compound & symmetry & case & method & result \\
\hline
HfMnF$_{6}$ & R$\bar{3}$ & - & r2SCAN+U & stiffness matrix element C$_{11}$ 27.8 GPa; stiffness matrix element C$_{12}$ -18.0 GPa; stiffness matrix element C$_{13}$ 8.3 GPa; stiffness matrix element C$_{33}$ 45.7 GPa; stiffness matrix element C$_{44}$ 25.1 GPa; stiffness matrix element C$_{14}$ -13.3 GPa \\
C$_{14}$H$_{18}$N$_{6}$ & P$\bar{1}$ & - & r2SCAN+SOC & valence-band spin splitting 0.00 meV; valence-band linear Rashba/Dresselhaus spin-splitting coefficient 0.00 eV Å; SOC-induced conduction-band spin splitting 0.00 meV; SOC-induced spin-splitting parameter α (conduction band) 0.00 eV Å \\
Np$_{2}$PaO$_{6}$ & Immm & - & DFT (r2SCAN) & ΔE$_{f}$ -3.81 eV per atom \\
Ca$_{10}$P$_{6}$O$_{24}$Te & P$\bar{3}$ & - & DFT (r2SCAN) & bulk modulus B$_{0}$ 88 GPa \\
BaSr2Au4 & Immm & - & DFT (r2SCAN) & average QTAIM atomic volume of Ba 27.2 Å3; average QTAIM atomic volume of Sr 20.6 Å3; average QTAIM atomic volume of Au 33.9 Å3 \\
InPd$_{6}$Sb & P$\bar{6}$m2 & - & DFT (r2SCAN) & ΔE$_{f}$ -0.44 eV per atom \\
ZrMnO$_{4}$ & P2/c & - & r2SCAN+SOC & magnetocrystalline anisotropy constant 0.084 MJ/m³; magnetocrystalline anisotropy (MCA) 0.033 meV per magnetic atom \\
ZrPd6Al5 & Cmmm & - & DFT (r2SCAN) & imaginary part of the interband dielectric function at 0.5 eV 65; imaginary part of the interband dielectric function at 0.75 eV 41; imaginary part of the interband dielectric function at 1 eV 31; imaginary part of the interband dielectric function at 1.25 eV 23; imaginary part of the interband dielectric function at 1.5 eV 22; imaginary part of the interband dielectric function at 2 eV 18 \\
rhombohedral Cs2LiNpI6 & R-3m, #166 & - & r2SCAN+U & ΔE$_{f}$ -1.60 eV per atom \\
Ir$_{3}$RhY$_{2}$P$_{4}$ & P$\bar{4}$m2 & - & DFT (r2SCAN) & NN Ir–P separation 2.32 Å; NN Rh–P separation 2.45 Å; NN Y–P separation 3.08 Å \\
CuLaBaTeSe$_{2}$ & Pnma & - & hybrid DFT (HSE06) & theoretical E$_{g}$^dir 1.50 eV; theoretical band-gap energy (incl. SOC) 1.37 eV; theoretical minimum direct band gap with spin-orbit coupling 1.37 eV \\
UCeLi$_{2}$F$_{8}$ & I$\bar{4}$ & - & r2SCAN+U & magnetization 0.29 T \\
BeRbSbTe$_{3}$ & P2$_{1}$/m & Mössbauer hyperfine parameters of 121Sb & r2SCAN+rVV10 & chemical isomer shift of antimony with respect to InSb -6.90 mm/s; eQV_zz(Sb) -1.53 mm/s; zz component of the Sb electric-field-gradient tensor in its principal axis system 3.49 ×10²¹ V/m²; electric field gradient asymmetry η at the antimony nucleus 0.96 \\
ZnNi$_{4}$V & C2/m & - & DFT (r2SCAN) & bulk modulus B$_{0}$ 208 GPa \\
PuNiLaO$_{6}$ & P$\bar{3}$1c & - & r2SCAN+U & ΔE$_{f}$ -2.61 eV per atom \\
GaCuRhZr & F$\bar{4}$3m & - & DFT (r2SCAN) & colour parameter L* 71; CIE a* -4; CIELAB b* -12; C*$_{ab}$ 12 \\
Pt$_{2}$LaP$_{2}$ & I4/mmm & - & DFT (r2SCAN) & average QTAIM atomic volume of La 19.8 Å3; average QTAIM atomic volume of Pt 19.7 Å3; average QTAIM atomic volume of P 15.4 Å3 \\
FePt7Cu4 & C2/m & - & DFT (r2SCAN) & D(E$_{F}$) with spin-orbit interaction 0.57 per eV per atom; binding energy per atom relative to free atoms (SOC included) 4.85 eV per atom \\
K3Dy2TmO6 & C2/m & - & DFT (r2SCAN) & energy spacing of the two uppermost valence bands 0.00 eV \\
Bi$_{2}$AgSe$_{3}$Cl & P2$_{1}$/m & - & r2SCAN+rVV10 & DOS-weighted average of E − E$_{VBM}$ over occupied Se 4p states -2.62 eV; 3p-projected electron count per Cl site in the occupied bands 5.5; DOS-weighted average of E − E$_{VBM}$ over occupied Cl 3p states -3.18 eV \\
PdSeICl & P$\bar{1}$ & - & r2SCAN+rVV10 & m$_{h}$* at 35° from [110] 0.56 m0; hole effective mass m$_{h}$* at 20° from [001] 0.98 m0; m$_{h}$* at 23° from [1$\bar{1}$$\bar{1}$] 4.2 m0 \\
NaH2I3 & Cmc21 & - & r2SCAN+rVV10 & avg. Bader charge (Na) 0.86 e; avg. Bader charge (H) -0.02 e; avg. Bader charge (I) -0.27 e \\
Tl2MnGeSe4 & I-42m & - & r2SCAN+rVV10 & ΔE$_{f}$ -0.57 eV per atom \\
YRuZn & Imma & - & DFT (r2SCAN) & avg. Bader charge (Y) 1.53 e; avg. Bader charge (Ru) -1.16 e; avg. Bader charge (Zn) -0.37 e \\
C$_{13}$H$_{13}$NOSe & P$\bar{1}$ & - & r2SCAN+rVV10 & ΔE$_{f}$ -0.08 eV per atom \\
Ni$_{2}$Mn$_{3}$TiP$_{6}$O$_{24}$ & P1 & - & r2SCAN+U & theoretical E$_{g}$^dir 0.89 eV \\
Ta6PtGa & Pm-3 & - & DFT (r2SCAN) & volume per atom 17.2 Å3/atom \\
ZrIBr & P2$_{1}$/m & - & r2SCAN+rVV10 & in-plane electron effective mass 0.59 m0; electron DOS effective mass 1.8 m0; effective density of states in the conduction band at 300 K 6.2e+19 cm⁻³; energy separation to the next conduction band 1.05 eV; hole effective mass 0.86 m0; hole mass m$_{h}$ along the layers 0.81 m0 \\
ZrRhCa$_{2}$O$_{6}$ & P2$_{1}$/c & - & DFT (r2SCAN) & average QTAIM atomic volume of Ca 11.6 Å3; average QTAIM atomic volume of Rh 10.7 Å3; average QTAIM atomic volume of Zr 9.8 Å3; average QTAIM atomic volume of O 12.9 Å3 \\
Pt$_{3}$Ti & P6$_{3}$/mmc & - & DFT (r2SCAN) & 3d-projected electron count per Ti site in the occupied bands 2.8; centre of gravity of the occupied Ti 3d states with respect to the Fermi energy -3.08 eV; 5d-projected electron count per Pt site in the occupied bands 8.9; centre of gravity of the occupied Pt 5d states with respect to the Fermi energy -3.91 eV \\
C$_{18}$H$_{8}$B$_{2}$N$_{4}$S$_{4}$ & P$\bar{1}$ & - & r2SCAN+rVV10 shifted to the HSE06 gap & n(0) 2.10; optical dielectric constant 4.41; long-wavelength birefringence 0.466; optical birefringence at 589 nm 1.407; optical absorption edge at 1 μm⁻¹ (direct transitions only) 1.75 eV; theoretical absorption onset energy minus bandgap 0.15 eV \\
Pt$_{9}$MnSb$_{2}$ & P4/mmm & - & DFT (r2SCAN) & volume per atom 16.1 Å3/atom \\